Simulation summary

At the transition-state theory on ωB97M-V//r2SCAN+rVV10 level, the reaction O-Ni(EtCp)* + H2O → O-Ni(OH)* + EtCpH (co-reactant's ligand exchange; following O-H* + Ni(EtCp)2 → O-Ni(EtCp)* + EtCpH; the grafted Ni is bonded to one O and one OH of the surface) on alpha-cristobalite SiO<sub>2</sub> (101) surface, single silanol coverage 4.9 /nm² (1.63 nm² cell) (remark: r2SCAN+rVV10 missed its lab check on barriers; a lower path may exist; the products lie above the transition state) shows a log10 of the rate of crossing the barrier in s⁻¹ (from the gas at 1 Torr, per free site, 100 °C) of -5.4, a log10 of the rate of crossing the barrier in s⁻¹ (from the gas at 1 Torr, per free site, 200 °C) of -3.9, a log10 of the rate of crossing the barrier in s⁻¹ (from the gas at 1 Torr, per free site, 300 °C) of -2.9, a log10 of the rate of crossing the barrier in s⁻¹ (from the gas at 1 Torr, per free site, 400 °C) of -2.1, a log10 of the rate constant of crossing the barrier in s⁻¹ (from the adsorbed state, 100 °C) of -3.7 and a log10 of the rate constant of crossing the barrier in s⁻¹ (from the adsorbed state, 200 °C) of -0.2.